Calculated properties

unsupported orthorhombic GeO2(110) film (α-PbO2 type, Pbcn, 4 cation layers), orientation given for a 4.3 × 5.3 × 4.8 Å bulk cell, each surface carrying 2 adsorbed HF per 33 Å²; r²SCAN+rVV10 (remark: not checked against measurements); percent change in the distance between cation planes 1 and 2 with respect to the bulk (counting inward from each surface and averaging the two): -0.1 %; percent change in the distance between cation planes 2 and 3 with respect to the bulk (counting inward from each surface and averaging the two): -0.1 %
freestanding Hf0.5Zr0.5O2 membrane with (010) faces and 6 cation layers, derived from the antipolar orthorhombic Pbca polymorph, 10.0 × 5.2 × 5.1 Å cell setting, Hf/Zr ordered in alternate layers, substitutional NH on 2 O site(s) per 51 Å² of each surface; r²SCAN+rVV10 (remark: not checked against measurements; sensitive to the arrangement of H); (d_1,2 − d_bulk)/d_bulk for cation planes numbered from the face with higher E_vac: -6.2 %; (d_2,3 − d_bulk)/d_bulk for cation planes numbered from the face with higher E_vac: 0.5 %; (d_3,4 − d_bulk)/d_bulk for cation planes numbered from the face with higher E_vac: 0.1 %; (d_4,5 − d_bulk)/d_bulk for cation planes numbered from the face with higher E_vac: 0.6 %; (d_5,6 − d_bulk)/d_bulk for cation planes numbered from the face with higher E_vac: -6.5 %